First-principles data

According to r²SCAN, orthorhombic La₃In₂ (space group Immm, #71) has a lattice constant a of 5.328 Å, a lattice constant b of 7.440 Å, a lattice constant c of 8.125 Å, a density of 6.665 g/cm³, a mean distance to the nearest neighbour of 3.135 Å and a shortest distance from In to its first shell of neighbours of 2.958 Å.

According to r²SCAN, SrCd2Br5Cl (space group Cm) (remark: doubtful: two programs disagree under PBEsol) has a lattice constant a of 17.33 Å.